DFT results

L12 Mn3Pt in Pm-3m, substitutional tin on the platinum site, doped with 25% tin | AM05 | average DOS within approximately ±0.4 eV of the Fermi level 1.108 states/eV per atom | spin polarization P close to the Fermi level -36.69 % | total spin magnetic moment of the cell 44.13 μ_B | largest on-site spin moment 3.489 μ_B
CsCaMnCl6 in C2 | DFT-LDA (remark: doubtful: it includes the strain energy of another functional's geometry) | E_form -1.88 eV/atom
WMo2VSe8 in Pmm2, neutral W-on-Se antisite (next to 2 Mo and 1 V), 24-atom cell | r²SCAN+rVV10 | average DOS within approximately ±0.4 eV of the Fermi level 0.070 states/eV per atom
GaAlBAs3(010) surface in Cm, d_slab = 5.6 Å | HSE06 hybrid DFT | surface energy σ 0.81 J m⁻²
Co3NiAg2Sb8 in Cm | DFT (PBEsol) | atomic volume 19.8 Å3/atom
Sr3SSe2 in Immm, neutral selenium vacancy, periodic cell with 30 atoms | B3LYP | calculated widest band gap in the vicinity of the Fermi level 2.135 eV | calculated occupied-unoccupied gap 1.379 eV | total spin magnetic moment of the cell 0.000 μ_B | largest on-site spin moment 0.000 μ_B
RhAs in Pnma, (100) surface, 14.1 Å film | DFT-LDA (remark: doubtful: it includes the strain energy of another functional's geometry) | surface energy σ 1.91 J m⁻²
Ca4Pd2N(100) surface in I4/mmm, d_slab = 11.7 Å | DFT (PBEsol) | ⟨d_NN⟩ 2.517 Å | slab thickness d between the centres of the outermost atoms 9.704 Å | shortest interatomic distance 2.294 Å
PbCdSTe(11-20) surface in R3m, d_slab = 4.2 Å | DFT (PBEsol) | surface energy σ 0.19 J m⁻²
HfNbCN in P3m1, neutral hafnium vacancy (next to 6 N), periodic cell with 32 atoms | r2SCAN meta-GGA | mean radial displacement of the defect's first coordination shell (positive outward) 0.105 Å | maximum displacement of a host atom from its unrelaxed position 0.112 Å
AcFBrI in R3m | rVV10 | lowest zone-center optical phonon frequency (negative if imaginary) 71.78 cm^-1
NbW2S3Te3 in Cm, substitutional selenium on the sulfur site (site 2 of 3), 1/9 substitution | optB88-vdW (remark: doubtful: it includes the strain energy of another functional's geometry) | ΔE_sub 0.77 eV
Zr2Ti2Cr3N7 in R3m, substitutional carbon on the nitrogen site (site 1 of 7), doped with 4.76% carbon | r2SCAN meta-GGA | average DOS within approximately ±0.4 eV of the Fermi level 0.243 states/eV per atom | spin polarization P close to the Fermi level -29.36 % | total spin magnetic moment of the cell 21.87 μ_B | largest on-site spin moment 2.535 μ_B
ordered Mg0.5Zn0.5Al2O4 in R3m, substitutional nitrogen on the oxygen site (next to 2 Al, 1 Mg and 1 Zn), 1/16 substitution | MS0 (remark: doubtful: it includes the strain energy of another functional's geometry) | ΔE_sub 5.37 eV
Ta2C(10-11) surface in P-31m, d_slab = 10.1 Å | vdW-DF3-opt1 | WF 3.57 eV
RbScO2 in I-42d, (110) surface, 10.5 Å film | SCAN+rVV10 | conduction band minimum below the vacuum level 1.34 eV
TiPdIn(10-10) surface in P-62m, d_slab = 11.0 Å | DFT (PBEsol) | average DOS within approximately ±0.2 eV of the Fermi level 0.924 states/eV per atom | spin polarization P close to the Fermi level 6.86 % | largest on-site spin moment 0.623 μ_B
Co3Pt3Ni2(100) surface in Immm, d_slab = 7.3 Å | DFT (PBEsol) | net magnetization 1.03 Bohr magnetons per atom
MgVO2 in I41/amd, Mo substituting for V, 1 in 8 | PBEsol+DMFT | max. long-lived d moment (PM state) 2.892 μ_B | largest instantaneous d-shell magnetic moment 2.971 μ_B
TiNb4TaC6 in P1 | r2SCAN meta-GGA | lattice parameter a 3.151 Å | b 6.305 Å | lattice parameter c 7.045 Å
FrICl2 in R-3m | DFT (PBEsol) | Θ_D (elastic) 115.2 K
Ta2GaC MAX phase, substitutional aluminum on the tantalum site, 1/16 substitution | DFT (PBEsol) | average DOS within approximately ±0.4 eV of the Fermi level 0.341 states/eV per atom
NiNb2S4Te2 in C2/m | rVV10 | calculated E_gap 0.00 eV
marshite (CuI), (110) face, d_slab = 12.6 Å | BLYP | conduction band minimum below the vacuum level 2.86 eV [measured: CuI (F-43m): electron affinity = 3 eV]